DFT results

We ran r2SCAN+rVV10 on orthorhombic Pt2Ge3(100) deposited on cubic TbNiSb(110) and found that its shortest distance across the interface is 2.38 Å and its dipole-induced potential shift at the interface is 1.07 eV. We ran r2SCAN+rVV10 on Heusler Co2FeGa(110) deposited on rhombohedral Ba3As2O8(01-12) and found that its shortest distance across the interface is 2.08 Å and its dipole-induced potential shift at the interface is 2.22 eV. We ran r2SCAN+rVV10 on tetragonal LaOBr(001) deposited on rhombohedral Ba2BiSbO6(01-12) and found that its shortest distance across the interface is 3.38 Å. When Fm-3m LuS(100) on P4mm PbTiO3(210) is calculated with r2SCAN+rVV10, the shortest distance across the interface is 2.02 Å and the dipole-induced potential shift at the interface is -1.14 eV. When orthorhombic IrSi(101) deposited on cubic InAs(110) is calculated with r2SCAN+rVV10, the shortest distance across the interface is 2.41 Å and the dipole-induced potential shift at the interface is 0.899 eV. We ran r2SCAN+rVV10 on hexagonal Mg(10-10) deposited on anti-Ruddlesden-Popper Ca4P2O(001) and found that its shortest distance across the interface is 2.57 Å and its dipole-induced potential shift at the interface is 1.30 eV. We ran r2SCAN+rVV10 on fcc Pt(111) deposited on hexagonal Na3As(0001) and found that its shortest distance across the interface is 2.40 Å and its dipole-induced potential shift at the interface is 3.90 eV. When fcc Pt(111) deposited on cubic Si(111), fit 2 is calculated with r2SCAN+rVV10, the shortest distance across the interface is 2.29 Å and the dipole-induced potential shift at the interface is 0.868 eV. We ran r2SCAN+rVV10 on P63/mcm Zr5Ge3(10-10) on I-42d CaGeN2(001) and found that its shortest distance across the interface is 2.02 Å and its dipole-induced potential shift at the interface is 0.391 eV. We ran r2SCAN+rVV10 on P63/mmc Hf(0001) on C2/c CaGa4O7(100) and found that its shortest distance across the interface is 2.11 Å and its dipole-induced potential shift at the interface is 0.823 eV. When tetragonal Nb3Si2(100) deposited on antiperovskite K3OI(100) is calculated with r2SCAN+rVV10, the shortest distance across the interface is 1.86 Å and the dipole-induced potential shift at the interface is 2.39 eV. We ran r2SCAN+rVV10 on WC-type MoP(0001) deposited on orthorhombic Zr3N4(100) and found that its shortest distance across the interface is 2.12 Å and its dipole-induced potential shift at the interface is 0.628 eV. We ran r2SCAN+rVV10 on cubic TiN(100) deposited on orthorhombic SrSnO3(010) and found that its shortest distance across the interface is 2.13 Å and its dipole-induced potential shift at the interface is -0.204 eV. We ran r2SCAN+rVV10 on orthorhombic NiGe(001) deposited on orthorhombic CoAsS(010) and found that its shortest distance across the interface is 2.18 Å and its dipole-induced potential shift at the interface is -0.502 eV. We ran r2SCAN+rVV10 on fcc Pt(111) deposited on trigonal Hf2N2S(0001), fit 2 and found that its shortest distance across the interface is 2.04 Å and its dipole-induced potential shift at the interface is 1.08 eV. We ran r2SCAN+rVV10 on P6/mmm LaZn5(0001) on R-3c LaAlO3(0001) and found that its shortest distance across the interface is 1.94 Å and its dipole-induced potential shift at the interface is 1.26 eV. We ran r2SCAN+rVV10 on fcc Au(100) deposited on orthorhombic FeSe2(101) and found that its shortest distance across the interface is 2.50 Å and its dipole-induced potential shift at the interface is 0.418 eV. When Pm-3m CsPbBr3(100) on Fd-3m ZnCr2O4(100) is calculated with r2SCAN+rVV10, the shortest distance across the interface is 2.26 Å and the dipole-induced potential shift at the interface is -1.17 eV. When hexagonal NbN(10-10) deposited on rock-salt KH(100) is calculated with r2SCAN+rVV10, the shortest distance across the interface is 3.29 Å and the dipole-induced potential shift at the interface is 1.66 eV. When Pm-3n Nb3Sn(111) on Fm-3m HfO2(111) is calculated with r2SCAN+rVV10, the shortest distance across the interface is 2.12 Å and the dipole-induced potential shift at the interface is -0.0904 eV. We ran r2SCAN+rVV10 on tetragonal TaAs(101) deposited on tetragonal La2O2Te(103), fit 2 and found that its shortest distance across the interface is 1.89 Å and its dipole-induced potential shift at the interface is 1.64 eV. When Cmcm TiSi2(010) on P-62m CaAgAs(10-10) is calculated with r2SCAN+rVV10, the shortest distance across the interface is 2.46 Å and the dipole-induced potential shift at the interface is 0.340 eV. We ran r2SCAN+rVV10 on cubic Cu3Au(111) deposited on tetragonal TeO2(100) and found that its shortest distance across the interface is 2.05 Å and its dipole-induced potential shift at the interface is 0.964 eV. We ran r2SCAN+rVV10 on P4/mmm FePt(001) on P-4m2 InGaP2(100) [zincblende (110)], fit 3 and found that its shortest distance across the interface is 2.37 Å and its dipole-induced potential shift at the interface is -0.312 eV.